1. Ta3As (No. 223): DFT-r2SCAN calculated density 15.20 g/cm3, average nearest-neighbor distance 2.641 Å, a 5.130 Å, mean distance between the tantalum site and the 14 closest atoms 2.981 Å
2. SrCuO2 (Cmcm): DFT-r2SCAN D(E) averaged from about 0.4 eV below to about 0.4 eV above EF 0.414 states/eV per atom, electron spin polarization in an energy window around EF -48.28 %, maximum phonon frequency at Γ (simulation cell) 532.8 1/cm, maximum spin magnetic moment on a single atom 0.566 μ_B
3. CuCaPN (No. 129): revTPSS D(E) averaged from about 0.2 eV below to about 0.2 eV above EF 0.186 states/eV per atom
4. SnZn2GeAs4 (No. 82): DFT-PBEsol K0 64 GPa
5. AlIn4P2Sb3 (No. 160): DFT-PBEsol modulus of rigidity (Hill average) 24.06 GPa, Young's modulus (Voigt–Reuss–Hill average) 62.49 GPa, C11 87.43 GPa, C12 36.90 GPa, C13 29.81 GPa, C33 97.98 GPa
6. BiSc2As (No. 166): LAK D(E) averaged from about 0.2 eV below to about 0.2 eV above EF 0.191 states/eV per atom, average vF 6.167 10⁵ m/s
7. Ga3Ir2 (No. 164): DFT-HSE06 volume per atom 15.7 A^3/atom
8. InTaF6 (No. 225): r2SCANh calculated smallest direct gap 4.890 eV
9. Mo2SSe3 (No. 164): HISS+SOC calculated energy gap 0.00 eV
10. Al5As4Sb (No. 82), -1.6% uniaxial strain along [001]: DFT-HSE06 calculated smallest direct gap 2.485 eV
11. In2SeS (No. 10): vdW-DF-C09 mixing energy relative to InS and InSe in the R-3m structure 3.724 meV per atom
12. SrGa2Si2 (P-3m1): AM05 D(E) averaged from about 0.2 eV below to about 0.2 eV above EF 0.203 states/eV per atom
13. InScGaN3 (No. 10): DFT-r2SCAN hole effective mass mh* harmonically averaged over directions 0.468 m_e
14. Cu3Y2Si (No. 166): r2SCAN+SOC D(E) averaged from about 0.2 eV below to about 0.2 eV above EF 0.508 states/eV per atom
15. Ti5Ru (Cmmm): rev-vdW-DF2 D(E) averaged from about 0.2 eV below to about 0.2 eV above EF 1.278 states/eV per atom
16. Zn2CsBO3Cl2 (No. 155): DFT-r2SCAN calculated energy gap 4.40 eV